Simulation summary

## InVTe4 (P-6m2), ferromagnetic order
PBE+D3(BJ) results
DOS within ~0.4 eV of EF: 0.756 states/eV per atom
spin polarization around the Fermi energy: 9.60 %
maximum local spin moment: 1.417 μB

## GaAl3B2As6 (Cm)
PBE results
mean atomic volume: 20.1 Å³/atom

## LuYAl2O6 (P4/mmm), under an applied pressure of 3 GPa
PBEsol results
lattice parameter a: 3.658 angstrom
unit-cell edge length c: 7.315 angstrom
ρ: 7.021 g/cc
mean nearest-neighbour distance: 1.979 angstrom
distance from oxygen to the closest atom in its first coordination shell: 1.823 angstrom
largest O–ligand distance in the first coordination shell: 1.835 angstrom

## CsCl-type TiZn
WC results
mean atomic volume: 14.8 Å³/atom